Relaxed structures from a DFT study of the reaction O-H* + WF6 → O-WF5* + HF (first ligand exchange) on α-quartz SiO2(0001) with 9.7 geminal silanols per nm²

They can include metastable forms, forms that only their symmetry keeps from distorting, and reference structures, such as a clean host or a free molecule. Many lattices were held, and may come from another functional. Learned potentials proposed many of the starting structures, and made any amorphous part.

A slab (6 F, 28 H, 84 O, 35 Si and 1 W atoms), relaxed in r2SCAN+rVV10 with the first 56 atoms held:
154
Lattice="12.8783 0 0 -6.4392 11.153 0 0 0 27.5" pbc="T T F"
O 4.898 0.035 6
H 0.004 0.703 6.009
O 0.299 1.628 6
H 8.283 2.296 6.009
O 8.578 3.221 6
H 3.683 3.89 6.009
O 3.978 4.815 6
H -0.916 5.483 6.009
O -0.621 6.408 6
H 7.363 7.076 6.009
O 7.658 8.001 6
H 2.764 8.669 6.009
O 3.058 9.595 6
H -1.836 10.263 6.009
H 6.634 0.006 6.192
H 2.035 1.599 6.192
H 10.314 3.192 6.192
H 5.714 4.786 6.192
H 1.115 6.379 6.192
H -3.484 7.972 6.192
H 4.794 9.565 6.192
O 7.541 0.274 6.441
O 2.942 1.867 6.441
O -1.658 3.46 6.441
O 6.621 5.053 6.441
O 2.022 6.647 6.441
O -2.578 8.24 6.441
O 5.701 9.833 6.441
Si 4.106 0.968 7.098
Si -0.493 2.562 7.098
Si 7.786 4.155 7.098
Si 3.187 5.748 7.098
Si -1.413 7.341 7.098
Si 6.866 8.935 7.098
Si 2.267 10.528 7.098
O 9.677 0.513 7.697
O 5.077 2.107 7.697
O 0.478 3.7 7.697
O 8.757 5.293 7.697
O 4.157 6.887 7.697
O -0.442 8.48 7.697
O -5.042 10.073 7.697
O -0.869 1.538 8.291
O 7.41 3.131 8.291
O 2.81 4.724 8.291
O -1.789 6.317 8.291
O 6.49 7.911 8.291
O 1.891 9.504 8.291
O -2.709 11.097 8.291
Si 10.744 0.739 8.89
Si 6.144 2.333 8.89
Si 1.545 3.926 8.89
Si -3.054 5.519 8.89
Si 5.225 7.113 8.89
Si 0.625 8.706 8.89
Si -3.974 10.299 8.89
O 6.615 0.911 9.485
O 2.018 2.506 9.485
O 10.294 4.098 9.486
O 5.695 5.691 9.485
O 1.111 7.285 9.473
O -3.503 8.877 9.48
O 4.78 10.473 9.485
O 10.065 1.572 10.096
O 5.463 3.166 10.095
O 0.868 4.761 10.096
O 9.147 6.354 10.097
O 4.549 7.948 10.097
O -0.052 9.536 10.099
O -4.653 11.133 10.097
Si 1.749 1.476 10.701
Si 10.023 3.067 10.7
Si 5.423 4.66 10.699
Si 0.833 6.259 10.69
Si -3.773 7.85 10.698
Si 4.512 9.442 10.7
Si -0.092 11.033 10.7
O -0.624 6.48 11.348
O 4.895 0.083 11.379
O 0.298 1.687 11.38
O 8.569 3.268 11.376
O 3.97 4.866 11.378
O 7.654 8.054 11.377
O 3.058 9.649 11.376
O 7.491 0.119 11.818
O 2.893 1.711 11.82
O -1.712 3.306 11.82
O 6.565 4.895 11.819
O 1.969 6.496 11.817
O -2.629 8.097 11.814
O 5.654 9.682 11.821
Si 4.189 1.027 12.487
Si -0.413 2.629 12.489
Si 7.862 4.211 12.485
Si 3.265 5.812 12.486
Si -1.329 7.407 12.469
Si 6.95 8.997 12.488
Si 2.351 10.591 12.484
O 9.859 0.534 12.988
O 5.262 2.121 12.988
O 0.651 3.73 12.995
O 8.932 5.305 12.987
O 4.338 6.907 12.986
O -0.263 8.497 12.993
O -4.854 10.086 12.996
O 3.74 0.204 13.804
O -0.862 1.8 13.803
O 7.414 3.388 13.803
O 2.812 4.992 13.804
O -1.776 6.549 13.759
O 6.496 8.17 13.802
O 1.9 9.763 13.797
Si 10.765 0.895 14.285
Si 6.165 2.481 14.288
Si 1.562 4.085 14.29
Si -3.028 5.669 14.272
Si 5.244 7.265 14.284
Si 0.65 8.858 14.285
Si -3.949 10.451 14.292
O 6.908 1.236 15.005
O 2.305 2.835 14.999
O -2.299 4.428 15.014
O 5.983 6.016 15
O 1.393 7.613 15.004
O -3.211 9.207 15.021
O 5.063 10.799 15.004
H 6.502 0.362 15.189
H 1.896 1.963 15.184
H 10.173 3.553 15.19
H 5.573 5.146 15.185
H 0.976 6.747 15.193
H -3.611 8.325 15.176
H 4.654 9.927 15.184
H 0.608 0.005 15.285
O 1.562 0.204 15.291
H 8.882 1.599 15.279
O 9.837 1.798 15.287
H 4.279 3.184 15.279
O 5.234 3.381 15.289
H -0.319 4.794 15.286
O 0.639 4.981 15.303
H 7.975 6.391 15.267
O 8.93 6.587 15.27
H 3.363 7.968 15.283
O 4.318 8.168 15.287
H -1.224 9.566 15.289
O -0.27 9.767 15.29
F -1.28 7.168 16.453
F -3.222 7.33 18.201
F -1.331 9.096 18.192
W -1.389 7.262 18.296
F -1.459 5.426 18.356
F 0.446 7.207 18.387
F -1.469 7.341 20.129

A slab (6 F, 28 H, 84 O, 35 Si and 1 W atoms), relaxed in r2SCAN+rVV10 with the first 56 atoms held:
154
Lattice="12.8783 0 0 -6.4392 11.153 0 0 0 27.5" pbc="T T F"
O 4.898 0.035 6
H 0.004 0.703 6.009
O 0.299 1.628 6
H 8.283 2.296 6.009
O 8.578 3.221 6
H 3.683 3.89 6.009
O 3.978 4.815 6
H -0.916 5.483 6.009
O -0.621 6.408 6
H 7.363 7.076 6.009
O 7.658 8.001 6
H 2.764 8.669 6.009
O 3.058 9.595 6
H -1.836 10.263 6.009
H 6.634 0.006 6.192
H 2.035 1.599 6.192
H 10.314 3.192 6.192
H 5.714 4.786 6.192
H 1.115 6.379 6.192
H -3.484 7.972 6.192
H 4.794 9.565 6.192
O 7.541 0.274 6.441
O 2.942 1.867 6.441
O -1.658 3.46 6.441
O 6.621 5.053 6.441
O 2.022 6.647 6.441
O -2.578 8.24 6.441
O 5.701 9.833 6.441
Si 4.106 0.968 7.098
Si -0.493 2.562 7.098
Si 7.786 4.155 7.098
Si 3.187 5.748 7.098
Si -1.413 7.341 7.098
Si 6.866 8.935 7.098
Si 2.267 10.528 7.098
O 9.677 0.513 7.697
O 5.077 2.107 7.697
O 0.478 3.7 7.697
O 8.757 5.293 7.697
O 4.157 6.887 7.697
O -0.442 8.48 7.697
O -5.042 10.073 7.697
O -0.869 1.538 8.291
O 7.41 3.131 8.291
O 2.81 4.724 8.291
O -1.789 6.317 8.291
O 6.49 7.911 8.291
O 1.891 9.504 8.291
O -2.709 11.097 8.291
Si 10.744 0.739 8.89
Si 6.144 2.333 8.89
Si 1.545 3.926 8.89
Si -3.054 5.519 8.89
Si 5.225 7.113 8.89
Si 0.625 8.706 8.89
Si -3.974 10.299 8.89
O 6.615 0.911 9.485
O 2.019 2.506 9.486
O 10.294 4.098 9.485
O 5.694 5.691 9.484
O 1.108 7.285 9.476
O -3.503 8.877 9.481
O 4.783 10.472 9.481
O 10.065 1.571 10.097
O 5.463 3.166 10.095
O 0.868 4.76 10.096
O 9.146 6.354 10.097
O 4.549 7.948 10.097
O -0.052 9.537 10.098
O -4.652 11.134 10.097
Si 1.75 1.476 10.702
Si 10.024 3.066 10.7
Si 5.423 4.66 10.699
Si 0.832 6.258 10.692
Si -3.772 7.849 10.698
Si 4.512 9.443 10.698
Si -0.092 11.033 10.701
O 4.895 0.083 11.381
O 0.299 1.687 11.382
O 8.569 3.267 11.374
O 3.972 4.867 11.379
O -0.625 6.474 11.353
O 7.655 8.055 11.377
O 3.058 9.653 11.37
O 7.491 0.12 11.819
O 2.894 1.71 11.821
O -1.712 3.306 11.82
O 6.568 4.897 11.817
O 1.969 6.496 11.817
O -2.628 8.096 11.814
O 5.654 9.683 11.818
Si 4.19 1.027 12.49
Si -0.412 2.629 12.489
Si 7.864 4.212 12.482
Si 3.265 5.813 12.486
Si -1.329 7.406 12.471
Si 6.95 8.999 12.487
Si 2.353 10.593 12.481
O 9.86 0.537 12.985
O 5.262 2.121 12.991
O 0.651 3.73 12.995
O 8.939 5.304 12.979
O 4.337 6.908 12.986
O -0.26 8.497 12.989
O -4.855 10.089 12.994
O 3.739 0.203 13.807
O -0.863 1.802 13.803
O 7.416 3.393 13.801
O 2.811 4.993 13.803
O -1.778 6.557 13.767
O 6.495 8.174 13.801
O 1.907 9.76 13.793
Si 10.763 0.897 14.284
Si 6.167 2.486 14.288
Si 1.56 4.089 14.291
Si -3.03 5.671 14.271
Si 5.244 7.268 14.283
Si 0.652 8.861 14.28
Si -3.954 10.455 14.294
O 6.911 1.243 15.009
O 2.299 2.84 15.006
O -2.3 4.432 15.013
O 5.985 6.018 14.997
O 1.39 7.616 15.005
O -3.223 9.21 15.027
O 5.062 10.801 15.002
H 6.509 0.366 15.184
H 1.892 1.966 15.186
H 10.172 3.557 15.19
H 5.576 5.147 15.183
H 0.972 6.75 15.195
H -3.626 8.327 15.173
H 4.653 9.929 15.184
H 0.602 0.012 15.282
O 1.557 0.212 15.287
H 8.88 1.6 15.279
O 9.835 1.799 15.285
H 4.283 3.192 15.281
O 5.238 3.39 15.288
H -0.321 4.803 15.285
O 0.636 4.99 15.298
H 7.964 6.386 15.258
O 8.919 6.584 15.264
H 3.364 7.97 15.285
O 4.319 8.168 15.288
H -1.221 9.582 15.276
O -0.266 9.778 15.278
F -1.332 7.25 16.485
F -3.423 7.631 18.024
F -1.498 9.346 18.032
W -1.608 7.53 18.292
F -1.738 5.71 18.518
F 0.211 7.456 18.551
F -1.842 7.777 20.097

A slab (6 F, 28 H, 84 O, 35 Si and 1 W atoms), relaxed in r2SCAN+rVV10 with the first 56 atoms held:
154
Lattice="12.8783 0 0 -6.4392 11.153 0 0 0 27.5" pbc="T T F"
O 4.898 0.035 6
H 0.004 0.703 6.009
O 0.299 1.628 6
H 8.283 2.296 6.009
O 8.578 3.221 6
H 3.683 3.89 6.009
O 3.978 4.815 6
H -0.916 5.483 6.009
O -0.621 6.408 6
H 7.363 7.076 6.009
O 7.658 8.001 6
H 2.764 8.669 6.009
O 3.058 9.595 6
H -1.836 10.263 6.009
H 6.634 0.006 6.192
H 2.035 1.599 6.192
H 10.314 3.192 6.192
H 5.714 4.786 6.192
H 1.115 6.379 6.192
H -3.484 7.972 6.192
H 4.794 9.565 6.192
O 7.541 0.274 6.441
O 2.942 1.867 6.441
O -1.658 3.46 6.441
O 6.621 5.053 6.441
O 2.022 6.647 6.441
O -2.578 8.24 6.441
O 5.701 9.833 6.441
Si 4.106 0.968 7.098
Si -0.493 2.562 7.098
Si 7.786 4.155 7.098
Si 3.187 5.748 7.098
Si -1.413 7.341 7.098
Si 6.866 8.935 7.098
Si 2.267 10.528 7.098
O 9.677 0.513 7.697
O 5.077 2.107 7.697
O 0.478 3.7 7.697
O 8.757 5.293 7.697
O 4.157 6.887 7.697
O -0.442 8.48 7.697
O -5.042 10.073 7.697
O -0.869 1.538 8.291
O 7.41 3.131 8.291
O 2.81 4.724 8.291
O -1.789 6.317 8.291
O 6.49 7.911 8.291
O 1.891 9.504 8.291
O -2.709 11.097 8.291
Si 10.744 0.739 8.89
Si 6.144 2.333 8.89
Si 1.545 3.926 8.89
Si -3.054 5.519 8.89
Si 5.225 7.113 8.89
Si 0.625 8.706 8.89
Si -3.974 10.299 8.89
O 6.616 0.912 9.484
O 2.019 2.505 9.484
O 10.296 4.098 9.484
O 5.696 5.692 9.484
O 1.097 7.285 9.484
O -3.492 8.879 9.478
O 4.776 10.471 9.482
O 10.065 1.574 10.097
O 5.466 3.166 10.097
O 0.864 4.759 10.096
O 9.147 6.354 10.097
O 4.548 7.947 10.097
O -0.053 9.539 10.097
O -4.653 11.131 10.098
Si 1.749 1.474 10.699
Si 10.027 3.069 10.7
Si 5.426 4.661 10.699
Si 0.826 6.254 10.699
Si -3.767 7.851 10.694
Si 4.508 9.443 10.699
Si -0.091 11.034 10.7
O 4.895 0.084 11.378
O 0.297 1.683 11.376
O 8.576 3.278 11.38
O 3.972 4.863 11.375
O -0.626 6.462 11.378
O 7.656 8.067 11.36
O 3.057 9.647 11.379
O 7.492 0.121 11.817
O 2.892 1.712 11.818
O -1.707 3.309 11.818
O 6.568 4.901 11.819
O 1.969 6.49 11.819
O -2.629 8.088 11.818
O 5.652 9.689 11.816
Si 4.189 1.028 12.486
Si -0.409 2.628 12.485
Si 7.866 4.22 12.488
Si 3.266 5.807 12.484
Si -1.332 7.407 12.487
Si 6.95 9 12.476
Si 2.35 10.593 12.486
O 9.861 0.535 12.986
O 5.261 2.122 12.987
O 0.662 3.723 12.987
O 8.932 5.319 12.994
O 4.338 6.902 12.982
O -0.26 8.502 12.989
O -4.86 10.092 12.993
O 3.738 0.204 13.802
O -0.859 1.803 13.801
O 7.415 3.393 13.802
O 2.82 4.984 13.802
O -1.784 6.582 13.802
O 6.501 8.155 13.774
O 1.899 9.769 13.802
Si 10.768 0.897 14.282
Si 6.166 2.484 14.285
Si 1.569 4.079 14.286
Si -3.035 5.677 14.288
Si 5.251 7.262 14.274
Si 0.649 8.861 14.284
Si -3.952 10.452 14.289
O 6.91 1.236 14.999
O 2.308 2.829 15
O -2.296 4.428 15.003
O 5.986 6.017 15.002
O 1.392 7.611 14.996
O -3.21 9.206 15.007
O 5.071 10.8 14.996
H 6.501 0.366 15.187
H 1.897 1.959 15.187
H 10.175 3.554 15.183
H 5.574 5.149 15.191
H 0.981 6.74 15.18
H -3.626 8.339 15.198
H 4.658 9.931 15.179
H 0.606 0.004 15.277
O 1.56 0.204 15.291
H 8.887 1.597 15.282
O 9.841 1.799 15.284
H 4.28 3.182 15.278
O 5.235 3.38 15.288
H -0.312 4.782 15.285
O 0.643 4.979 15.291
H 7.962 6.391 15.281
O 8.919 6.578 15.296
H 3.365 7.973 15.256
O 4.322 8.166 15.276
H -1.232 9.561 15.285
O -0.277 9.757 15.293
F 6.932 8.7 16.572
F 4.866 9.682 17.854
F 5.464 7.165 18.084
W 6.371 8.743 18.333
F -5.601 10.327 18.553
F 7.878 7.805 18.811
F 5.85 8.786 20.094

A slab (6 F, 28 H, 84 O, 35 Si and 1 W atoms), relaxed in r2SCAN+rVV10 with the first 56 atoms held:
154
Lattice="12.8783 0 0 -6.4392 11.153 0 0 0 27.5" pbc="T T F"
O 4.898 0.035 6
H 0.004 0.703 6.009
O 0.299 1.628 6
H 8.283 2.296 6.009
O 8.578 3.222 6
H 3.683 3.89 6.009
O 3.978 4.815 6
H -0.916 5.483 6.009
O -0.621 6.408 6
H 7.363 7.076 6.009
O 7.658 8.001 6
H 2.764 8.669 6.009
O 3.058 9.595 6
H -1.836 10.263 6.009
H 6.634 0.006 6.192
H 2.035 1.599 6.192
H 10.314 3.192 6.192
H 5.714 4.786 6.192
H 1.115 6.379 6.192
H -3.484 7.972 6.192
H 4.794 9.565 6.192
O 7.541 0.274 6.441
O 2.942 1.867 6.441
O -1.658 3.46 6.441
O 6.621 5.054 6.441
O 2.022 6.647 6.441
O -2.578 8.24 6.441
O 5.701 9.833 6.441
Si 4.106 0.968 7.098
Si -0.493 2.562 7.098
Si 7.786 4.155 7.098
Si 3.186 5.748 7.098
Si -1.413 7.342 7.098
Si 6.866 8.935 7.098
Si 2.267 10.528 7.098
O 9.677 0.514 7.697
O 5.077 2.107 7.697
O 0.478 3.7 7.697
O 8.757 5.293 7.697
O 4.157 6.887 7.697
O -0.442 8.48 7.697
O -5.042 10.073 7.697
O -0.869 1.538 8.291
O 7.41 3.131 8.291
O 2.81 4.724 8.291
O -1.789 6.317 8.291
O 6.49 7.911 8.291
O 1.891 9.504 8.291
O -2.709 11.097 8.291
Si 10.744 0.739 8.89
Si 6.144 2.333 8.89
Si 1.545 3.926 8.89
Si -3.054 5.519 8.89
Si 5.224 7.113 8.89
Si 0.625 8.706 8.89
Si -3.974 10.299 8.89
O 6.615 0.912 9.485
O 2.016 2.505 9.486
O 10.308 4.099 9.477
O 5.696 5.691 9.48
O 1.098 7.285 9.484
O -3.501 8.878 9.485
O 4.778 10.472 9.485
O 10.068 1.574 10.097
O 5.466 3.167 10.097
O 0.868 4.76 10.097
O 9.147 6.352 10.098
O 4.546 7.946 10.098
O -0.053 9.539 10.097
O -4.655 11.132 10.096
Si 1.745 1.474 10.7
Si 10.033 3.071 10.693
Si 5.427 4.663 10.697
Si 0.829 6.255 10.7
Si -3.77 7.847 10.7
Si 4.508 9.442 10.701
Si -0.093 11.034 10.701
O 4.892 0.083 11.377
O 0.293 1.68 11.378
O 8.576 3.288 11.355
O 3.976 4.868 11.377
O -0.622 6.462 11.379
O 7.656 8.054 11.378
O 3.057 9.651 11.379
O 7.488 0.12 11.82
O 2.888 1.709 11.82
O -1.708 3.309 11.818
O 6.573 4.91 11.812
O 1.973 6.494 11.818
O -2.627 8.086 11.819
O 5.652 9.68 11.819
Si 4.185 1.026 12.486
Si -0.412 2.625 12.488
Si 7.871 4.221 12.472
Si 3.27 5.812 12.486
Si -1.33 7.404 12.488
Si 6.95 8.998 12.486
Si 2.348 10.594 12.488
O 9.854 0.539 12.992
O 5.254 2.121 12.987
O 0.662 3.719 12.989
O 8.939 5.311 12.991
O 4.342 6.907 12.989
O -0.261 8.5 12.992
O -4.859 10.094 12.99
O 3.739 0.201 13.803
O -0.864 1.802 13.804
O 7.421 3.372 13.767
O 2.82 4.986 13.801
O -1.781 6.576 13.802
O 6.499 8.174 13.802
O 1.899 9.766 13.802
Si 10.763 0.896 14.289
Si 6.175 2.479 14.273
Si 1.57 4.079 14.285
Si -3.032 5.671 14.287
Si 5.251 7.265 14.285
Si 0.65 8.859 14.287
Si -3.952 10.45 14.288
O 6.915 1.235 14.998
O 2.313 2.831 14.999
O -2.289 4.425 15.005
O 5.997 6.014 14.994
O 1.39 7.609 15.002
O -3.215 9.201 15.005
O 5.066 10.798 14.999
H 6.504 0.366 15.192
H 1.904 1.96 15.185
H 10.17 3.561 15.199
H 5.584 5.145 15.179
H 0.98 6.738 15.185
H -3.623 8.329 15.187
H 4.657 9.928 15.187
H 0.606 0.004 15.283
O 1.561 0.2 15.291
H 8.879 1.607 15.275
O 9.837 1.791 15.299
H 4.295 3.187 15.272
O 5.252 3.381 15.285
H -0.312 4.78 15.281
O 0.643 4.977 15.29
H 7.964 6.374 15.271
O 8.919 6.575 15.289
H 3.37 7.961 15.288
O 4.325 8.159 15.294
H -1.23 9.562 15.288
O -0.275 9.759 15.294
F 7.9 3.928 16.524
F 5.856 4.859 17.873
F 6.513 2.346 18.058
W 7.39 3.942 18.301
F 8.272 5.54 18.518
F 8.931 3.034 18.726
F 6.91 3.95 20.074

A slab (6 F, 28 H, 84 O, 35 Si and 1 W atoms), relaxed in r2SCAN+rVV10 with the first 56 atoms held:
154
Lattice="12.8783 0 0 -6.4392 11.153 0 0 0 27.5" pbc="T T F"
O 4.898 0.035 6
H 0.004 0.703 6.009
O 0.299 1.628 6
H 8.283 2.296 6.009
O 8.578 3.221 6
H 3.683 3.89 6.009
O 3.978 4.815 6
H -0.916 5.483 6.009
O -0.621 6.408 6
H 7.363 7.076 6.009
O 7.658 8.001 6
H 2.764 8.669 6.009
O 3.058 9.595 6
H -1.836 10.263 6.009
H 6.634 0.006 6.192
H 2.035 1.599 6.192
H 10.314 3.192 6.192
H 5.714 4.786 6.192
H 1.115 6.379 6.192
H -3.484 7.972 6.192
H 4.794 9.565 6.192
O 7.541 0.274 6.441
O 2.942 1.867 6.441
O -1.658 3.46 6.441
O 6.621 5.053 6.441
O 2.022 6.647 6.441
O -2.578 8.24 6.441
O 5.701 9.833 6.441
Si 4.106 0.968 7.098
Si -0.493 2.562 7.098
Si 7.786 4.155 7.098
Si 3.187 5.748 7.098
Si -1.413 7.341 7.098
Si 6.866 8.935 7.098
Si 2.267 10.528 7.098
O 9.677 0.513 7.697
O 5.077 2.107 7.697
O 0.478 3.7 7.697
O 8.757 5.293 7.697
O 4.157 6.887 7.697
O -0.442 8.48 7.697
O -5.042 10.073 7.697
O -0.869 1.538 8.291
O 7.41 3.131 8.291
O 2.81 4.724 8.291
O -1.789 6.317 8.291
O 6.49 7.911 8.291
O 1.891 9.504 8.291
O -2.709 11.097 8.291
Si 10.744 0.739 8.89
Si 6.144 2.333 8.89
Si 1.545 3.926 8.89
Si -3.054 5.519 8.89
Si 5.225 7.113 8.89
Si 0.625 8.706 8.89
Si -3.974 10.299 8.89
O 6.626 0.912 9.478
O 2.017 2.504 9.48
O 10.296 4.099 9.485
O 5.697 5.691 9.483
O 1.099 7.285 9.482
O -3.502 8.878 9.485
O 4.777 10.472 9.486
O 10.065 1.574 10.097
O 5.466 3.165 10.097
O 0.866 4.759 10.097
O 9.145 6.353 10.096
O 4.544 7.946 10.095
O -0.051 9.54 10.096
O -4.652 11.133 10.097
Si 1.748 1.476 10.697
Si 10.026 3.068 10.701
Si 5.427 4.661 10.699
Si 0.827 6.255 10.698
Si -3.774 7.848 10.7
Si 4.504 9.441 10.7
Si -0.088 11.037 10.694
O 4.894 0.099 11.355
O 0.296 1.682 11.375
O 8.575 3.275 11.381
O 3.974 4.867 11.374
O -0.625 6.466 11.374
O 7.65 8.053 11.375
O 3.05 9.647 11.375
O 7.488 0.121 11.819
O 2.892 1.723 11.814
O -1.707 3.308 11.819
O 6.57 4.9 11.819
O 1.969 6.493 11.818
O -2.633 8.085 11.821
O 5.645 9.676 11.823
Si 4.19 1.033 12.472
Si -0.41 2.624 12.486
Si 7.866 4.217 12.489
Si 3.268 5.811 12.483
Si -1.333 7.406 12.485
Si 6.943 8.992 12.487
Si 2.346 10.59 12.486
O 9.859 0.53 12.987
O 5.261 2.122 12.989
O 0.662 3.718 12.99
O 8.935 5.314 12.993
O 4.338 6.906 12.985
O -0.266 8.504 12.99
O -4.868 10.088 12.992
O 3.741 0.186 13.769
O -0.86 1.797 13.8
O 7.413 3.392 13.803
O 2.82 4.986 13.8
O -1.778 6.573 13.798
O 6.497 8.164 13.802
O 1.895 9.765 13.801
Si 10.767 0.892 14.283
Si 6.166 2.481 14.287
Si 1.573 4.076 14.284
Si -3.03 5.671 14.286
Si 5.243 7.262 14.285
Si 0.644 8.86 14.286
Si -3.944 10.445 14.277
O 6.916 1.235 15
O 2.322 2.827 14.993
O -2.295 4.421 15.003
O 5.978 6.013 15.003
O 1.387 7.609 14.996
O -3.204 9.201 15
O 5.067 10.797 15.002
H 6.496 0.373 15.199
H 1.909 1.958 15.182
H 10.176 3.547 15.181
H 5.568 5.143 15.189
H 0.977 6.74 15.186
H -3.611 8.328 15.189
H 4.657 9.925 15.183
H 0.618 0.002 15.277
O 1.574 0.195 15.289
H 8.884 1.596 15.276
O 9.839 1.795 15.284
H 4.279 3.174 15.272
O 5.234 3.376 15.293
H -0.308 4.771 15.287
O 0.647 4.969 15.295
H 7.974 6.383 15.289
O 8.929 6.579 15.291
H 3.361 7.969 15.278
O 4.316 8.166 15.286
H -1.239 9.572 15.272
O -0.281 9.754 15.298
F 4.224 0.702 16.545
F 2.218 1.675 17.913
F -3.685 10.279 18.02
W 3.703 0.671 18.319
F 4.658 2.214 18.607
F -1.244 10.827 18.716
F 3.209 0.641 20.088

A slab (5 F, 27 H, 84 O, 35 Si and 1 W atoms), relaxed in r2SCAN+rVV10 with the first 56 atoms held:
152
Lattice="12.8783 0 0 -6.4392 11.153 0 0 0 27.5" pbc="T T F"
O 4.898 0.035 6
H 0.004 0.703 6.009
O 0.299 1.628 6
H 8.283 2.296 6.009
O 8.578 3.221 6
H 3.683 3.89 6.009
O 3.978 4.815 6
H -0.916 5.483 6.009
O -0.621 6.408 6
H 7.363 7.076 6.009
O 7.658 8.001 6
H 2.764 8.669 6.009
O 3.058 9.595 6
H -1.836 10.263 6.009
H 6.634 0.006 6.192
H 2.035 1.599 6.192
H 10.314 3.192 6.192
H 5.714 4.786 6.192
H 1.115 6.379 6.192
H -3.484 7.972 6.192
H 4.794 9.565 6.192
O 7.541 0.274 6.441
O 2.942 1.867 6.441
O -1.658 3.46 6.441
O 6.621 5.053 6.441
O 2.022 6.647 6.441
O -2.578 8.24 6.441
O 5.701 9.833 6.441
Si 4.106 0.968 7.098
Si -0.493 2.562 7.098
Si 7.786 4.155 7.098
Si 3.187 5.748 7.098
Si -1.413 7.341 7.098
Si 6.866 8.935 7.098
Si 2.267 10.528 7.098
O 9.677 0.513 7.697
O 5.077 2.107 7.697
O 0.478 3.7 7.697
O 8.757 5.293 7.697
O 4.157 6.887 7.697
O -0.442 8.48 7.697
O -5.042 10.073 7.697
O -0.869 1.538 8.291
O 7.41 3.131 8.291
O 2.81 4.724 8.291
O -1.789 6.317 8.291
O 6.49 7.911 8.291
O 1.891 9.504 8.291
O -2.709 11.097 8.291
Si 10.744 0.739 8.89
Si 6.144 2.333 8.89
Si 1.545 3.926 8.89
Si -3.054 5.519 8.89
Si 5.225 7.113 8.89
Si 0.625 8.706 8.89
Si -3.974 10.299 8.89
O 6.622 0.914 9.489
O 2.011 2.505 9.489
O 10.298 4.098 9.483
O 5.712 5.695 9.479
O 1.097 7.288 9.49
O -3.488 8.881 9.48
O 4.778 10.468 9.476
O 10.065 1.568 10.098
O 5.467 3.169 10.093
O 0.865 4.766 10.096
O 9.153 6.358 10.099
O 4.533 7.941 10.092
O -0.054 9.54 10.098
O -4.664 11.129 10.089
Si 1.728 1.468 10.697
Si 10.021 3.066 10.695
Si 5.433 4.664 10.692
Si 0.832 6.258 10.708
Si -3.765 7.856 10.698
Si 4.495 9.439 10.688
Si -0.104 11.036 10.7
O 4.877 0.097 11.359
O 0.264 1.669 11.354
O 8.562 3.267 11.357
O 3.977 4.879 11.352
O -0.607 6.482 11.408
O 7.658 8.079 11.362
O 3.037 9.661 11.351
O 7.463 0.11 11.84
O 2.858 1.7 11.828
O -1.722 3.303 11.823
O 6.569 4.9 11.82
O 1.982 6.496 11.822
O -2.624 8.094 11.822
O 5.621 9.671 11.82
Si 4.162 1.017 12.484
Si -0.428 2.603 12.479
Si 7.863 4.201 12.478
Si 3.278 5.801 12.482
Si -1.346 7.406 12.515
Si 6.943 9.019 12.47
Si 2.336 10.586 12.477
O 9.826 0.531 13.007
O 5.212 2.14 12.975
O 0.659 3.684 12.979
O 8.941 5.275 12.999
O 4.35 6.887 12.999
O -4.909 10.157 12.956
O -0.284 8.506 13.059
O 3.737 0.163 13.786
O -0.875 1.772 13.791
O 7.4 3.344 13.772
O 2.839 4.927 13.767
O -1.799 6.561 13.811
O 6.521 8.169 13.78
O 1.919 9.718 13.784
Si 10.758 0.87 14.292
Si 6.104 2.521 14.27
Si 1.591 4.024 14.26
Si -3.034 5.637 14.302
Si 5.285 7.254 14.275
Si 0.783 8.687 14.251
Si -3.976 10.434 14.264
O 1.585 7.399 14.788
O -3.332 9.128 14.925
O 6.762 1.251 15.049
O 2.334 2.784 14.978
O -2.252 4.394 14.986
O 6.032 5.999 14.976
O 5.056 10.768 14.992
H 1.15 6.558 15.074
H 1.938 1.903 15.171
H 4.227 3.243 15.247
H 10.215 3.533 15.208
H 5.594 5.146 15.181
H -3.764 8.288 15.163
H 4.657 9.895 15.188
H 0.621 0.016 15.304
O 1.574 0.216 15.279
O 9.86 1.778 15.318
O 5.185 3.438 15.262
H -0.276 4.765 15.275
O 0.685 4.935 15.279
H 7.938 6.278 15.289
O 8.893 6.48 15.324
H 3.422 7.895 15.3
O 4.366 8.138 15.301
H 8.911 1.577 15.366
O -0.031 9.302 15.551
H 6.2 0.827 15.709
F -1.536 10.982 16.89
F -1.89 8.366 17.259
W -0.46 9.517 17.324
F 0.944 10.719 17.533
F 0.669 8.135 17.793
F -0.835 9.785 19.117
